Simulation summary

At the PBEsol (partly with r²SCAN force constants) + T-matrix and Boltzmann transport level, the Ge_Al defect in w-aluminum nitride (charge +1, no free-carrier scattering, 1e20 defects/cm³) (remark: the same calculation in r2SCAN missed its lab check on dopants that give free carriers) shows a mean rate of pure mass-difference scattering of phonons by defects at 2 THz of 0.46 ns⁻¹, a mean rate of pure mass-difference scattering of phonons by defects at 3 THz of 3.2 ns⁻¹, a mean rate of pure mass-difference scattering of phonons by defects at 4 THz of 17 ns⁻¹, a mean rate of pure mass-difference scattering of phonons by defects at 6 THz of 150 ns⁻¹, a mean rate of pure mass-difference scattering of phonons by defects at 8 THz of 59 ns⁻¹ and a mean rate of pure mass-difference scattering of phonons by defects at 12 THz of 50 ns⁻¹.